Calculated properties

FeNaO₃ (R3̄, no. 148) by r2SCAN => largest single-site spin moment (m_max) 2.407 μB